Calculated properties

With harmonic transition-state theory on rev-vdW-DF2, we obtain for the reaction Ru(chd)(CO)3* → Ru(cyclo[CH2CHCHCHCHCH])(CO)3* + H* on Ru(10-11) (chd: 1,3-cyclohexadiene) (remark: this method missed its lab check on barriers) a log10 of the forward rate constant in s⁻¹ at 200 °C of 11.1, a log10 of the forward rate constant in s⁻¹ at 300 °C of 11.4, a log10 of the forward rate constant in s⁻¹ at 400 °C of 11.7, a common logarithm of the rate constant of the back reaction in s⁻¹ per site, at 300 °C and unit coverages of 6.1 and a log10 of the reaction probability per gas-surface collision at 300 °C of 0.0.
Calculations on the dissociation of adsorbed BBB into adsorbed B2 and B on Ir(111) with harmonic transition-state theory on r2SCAN+rVV10//rev-vdW-DF2 (remark: the same calculation in rev-vdW-DF2 missed its lab check on barriers) yield a log10 of the forward rate constant in s⁻¹ at 200 °C of 5.8, a log10 of the forward rate constant in s⁻¹ at 300 °C of 7.1, a log10 of the forward rate constant in s⁻¹ at 400 °C of 8.0 and a common logarithm of the rate constant of the back reaction in s⁻¹ per site, at 300 °C and unit coverages of 5.6.
With harmonic transition-state theory on RPBE//rev-vdW-DF2, we obtain for the reaction cod* → cyclo[CH2CH2CHCHCH2CHCHCH]* + H* on Rh(211) (cod: 1,5-cyclooctadiene) a log10 of the forward rate constant in s⁻¹ at 200 °C of 7.5, a log10 of the forward rate constant in s⁻¹ at 300 °C of 8.4, a log10 of the forward rate constant in s⁻¹ at 400 °C of 9.0, a common logarithm of the rate constant of the back reaction in s⁻¹ per site, at 300 °C and unit coverages of 6.2 and a log10 of the reaction probability per gas-surface collision at 300 °C of -1.7.
Calculations on CH₃CH(O)CH₂NCH(ads) → CH₃CH(O)CH₂NC(ads) + H(ads) on Ni-terminated δ-Ni₂Si(100) (axes b < a < c) with harmonic transition-state theory on optB88-vdW//rev-vdW-DF2 (remark: the same calculation in rev-vdW-DF2 missed its lab check on barriers) yield a log10 of the forward rate constant in s⁻¹ at 200 °C of 3.5, a log10 of the forward rate constant in s⁻¹ at 300 °C of 5.3, a log10 of the forward rate constant in s⁻¹ at 400 °C of 6.6 and a common logarithm of the rate constant of the back reaction in s⁻¹ per site, at 300 °C and unit coverages of 6.6.
Calculations on the reaction CH3CH(CH2)OH* → CH3C(CH2)OH* + H* on Mo(110) with harmonic transition-state theory on r2SCAN+rVV10//rev-vdW-DF2 (remark: the same calculation in rev-vdW-DF2 missed its lab check on barriers) yield a log10 of the forward rate constant in s⁻¹ at 200 °C of 11.5, a log10 of the forward rate constant in s⁻¹ at 300 °C of 11.7, a log10 of the forward rate constant in s⁻¹ at 400 °C of 11.9 and a common logarithm of the rate constant of the back reaction in s⁻¹ per site, at 300 °C and unit coverages of 5.6.
Calculations on the reaction WO2Cl2* + SiCl3* → WO2Cl* + SiCl4* on Si-terminated tetragonal WSi2(112) with harmonic transition-state theory on rev-vdW-DF2 (remark: this method missed its lab check on barriers; a lower path, on which other bonds change too, may exist; a much lower path may exist; further bonds break past the saddle) yield a log10 of the forward rate constant in s⁻¹ at 200 °C, per site at unit coverages of -2.5, a log10 of the forward rate constant in s⁻¹ at 300 °C, per site at unit coverages of 0.3, a log10 of the forward rate constant in s⁻¹ at 400 °C, per site at unit coverages of 2.3 and a common logarithm of the rate constant of the back reaction in s⁻¹ per site, at 300 °C and unit coverages of 5.8.
Calculations on the reaction cyclo[C(CCH2)CHCHCHCH]* → cyclo[C(CCH)CHCHCHCH]* + H* on Al/Ir-terminated IrAl(110) with harmonic transition-state theory on RPBE//rev-vdW-DF2 yield a log10 of the forward rate constant in s⁻¹ at 200 °C of 5.9, a log10 of the forward rate constant in s⁻¹ at 300 °C of 7.1, a log10 of the forward rate constant in s⁻¹ at 400 °C of 8.0, a common logarithm of the rate constant of the back reaction in s⁻¹ per site, at 300 °C and unit coverages of 3.5 and a log10 of the reaction probability per gas-surface collision at 300 °C of -2.0.